At the r²SCAN on r²SCAN+rVV10 geometries level, a substrate-free HfO2 film with a thickness of 6 cation layers, cut parallel to the (001) plane of the polar Pca21 crystal (polar axis c, 1×2 cell, with 2 × (OH⁻ added on the positive face and H⁺ added on the negative face), doped with 1 Al for Hf and 1 interstitial H per 52 Å² cell, dopants in the outermost cation layer at the polarization's negative face) (remark: the same calculation in r2SCAN+rVV10 missed its lab check) shows a dopant site energy relative to the mid-film position (negative = more stable) of -1.566 eV per Al.